Formula; Space group; Method; Result
As2 Sr2 Zn1; #139; HSE06@PBE; calculated min. direct gap 1.315 eV
NbRu2Ir; P4/mmm; DFT (PBEsol); "second-order elastic constant C13 242.5 GPa; second-order elastic constant C33 445.8 GPa; second-order elastic constant C44 227.9 GPa; direction-averaged ωp 7.368 eV; Drude plasma frequency for light polarized in the basal plane 7.299 eV; Drude ħω_p (c-axis component) 7.503 eV"